PBEsol run on W (space group Im-3m), ordered alloy with Hf substituting for 1 of 16 W atoms, neutral W15Hf supercell, space group Pm-3m, uniaxial tension along [100], transverse stresses relaxed (remark: not checked against measurements; earlier instabilities weren't tested) finished: ideal tensile strength (first peak of the true stress) = 29.3 GPa, engineering tensile strain at the peak stress = 15 %
PBEsol run on Ga substituting for Al at the Σ9 (221)[1-10] symmetric tilt grain boundary in fcc Al, uniaxial tensile strain along the GB normal at 0 K with fixed transverse dimensions, one gallium atom per 0.48 nm² of GB, bicrystal of 80 sites, 5.6 Å wide at its narrowest, 14 Å between GBs (remark: not checked against measurements; a rearranged structure's, as it gave way in part first, so it may depend much on the loading steps; usually a few % past an instability) finished: ideal tensile strength (the highest normal stress) = 9.7 GPa
PBEsol run on Σ7 (21-30)[0001] symmetric tilt grain boundary in hcp Ru, tensile test perpendicular to the GB plane at 0 K with fixed in-plane lattice parameters, 54-site bicrystal 4.3 Å wide at its narrowest, GBs 12 Å apart, E_cut = 450 eV (remark: not checked against measurements; usually a few % past an instability) finished: ideal tensile strength (the highest normal stress) = 32.9 GPa
r2SCAN run on hexagonal Co (space group P6_3/mmc), under uniaxial tension along [10-10], all other stress components relaxed (remark: the same calculation in PBEsol missed its lab check; this functional wrongly puts hcp cobalt above fcc, which may make its peak early; in PBEsol an instability sets in before the peak) finished: ideal tensile strength (first peak of the true stress) = 23.8 GPa
RPBE run on InP (space group F-43m), ordered alloy with Be substituting for 1 of 8 In atoms, charge-neutral In7BeP8 cell with F-43m symmetry, under [111] uniaxial tensile stress, remaining stresses zero (remark: not checked against measurements; earlier instabilities weren't tested) finished: ideal tensile strength (first peak of the true stress) = 8.09 GPa, engineering tensile strain at the peak stress = 17.5 %, change in the ideal tensile strength from the pure host's = -13.0 %
r2SCAN run on Σ3 (112)[1-10] symmetric tilt GB of CsCl-prototype NiAl, tensile test perpendicular to the GB plane at 0 K with fixed in-plane lattice parameters, 44-site bicrystal 4.0 Å wide at its narrowest, GBs 13 Å apart, E_cut = 450 eV (remark: not checked against measurements; usually a few % past an instability) finished: ideal tensile strength (the highest normal stress) = 25.3 GPa
PBEsol run on Σ3 (110) twist grain boundary in bcc Mo, tensile test perpendicular to the GB plane at 0 K with fixed in-plane lattice parameters, 39-site bicrystal 2.7 Å wide at its narrowest, GBs 15 Å apart, E_cut = 450 eV (remark: not checked against measurements; usually a few % past an instability) finished: ideal tensile strength (the highest normal stress) = 42.1 GPa
r2SCAN run on cubic GaSb (space group F-43m), stretched along [100] with all other stress components relaxed to a constant 4 GPa hydrostatic pressure, stress and strain in excess of their hydrostatic values (remark: not checked against measurements) finished: ideal tensile strength (first peak of the true stress) = 15.8 GPa, engineering tensile strain at the peak stress = 26.5 %
PBEsol run on hexagonal CrSi2 (space group P6_222), C40-type, [10-10] tensile loading, transverse and shear stresses relaxed (remark: the same calculation in r2SCAN missed its lab check) finished: ideal tensile strength (first peak of the true stress) = 25.6 GPa
r2SCAN run on cubic Rh (space group Fm-3m), under uniaxial tension along [221], all other stress components relaxed (remark: this method missed its lab check; in r2SCAN an instability sets in before the peak) finished: ideal tensile strength (first peak of the true stress) = 23.5 GPa, ratio of the ideal strength to the Young's modulus = 0.051
r2SCAN run on cubic Ag (space group Fm-3m), under uniaxial tension along [111], all other stress components relaxed (remark: this method missed its lab check; in r2SCAN an instability sets in before the peak) finished: ideal tensile strength (first peak of the true stress) = 12.4 GPa, ratio of the ideal strength to the Young's modulus = 0.113
PBEsol run on tetragonal SiO2 (space group P4_2/mnm), rutile type, tensile loading in the [001] direction, transverse and shear stresses relaxed (remark: the same calculation in r2SCAN missed its lab check; in r2SCAN an instability sets in before the peak) finished: ideal tensile strength (first peak of the true stress) = 63.0 GPa